First-principles data

[r2SCAN] Si2N2O on Si(001), Si dangling bond (backed by three Si, a centre of the Pb family) near the interface, 0.8 Å into the Si from interface 1, total charge -1, reaction: Si-H + H in a bond of the channel → bare Si + H2 (remark: one path at one site in one model; the bonds that change differ from those named; the same calculation in HSE06 missed its lab check): energy of the initial state relative to the neutral dangling bond alone, H2 in the gas and an electron at the conduction edge of Si = 0.24 eV, energy of the transition state relative to the neutral dangling bond alone, H2 in the gas and an electron at the conduction edge of Si = 1.27 eV, energy of the final state relative to the neutral dangling bond alone, H2 in the gas and an electron at the conduction edge of Si = 1.04 eV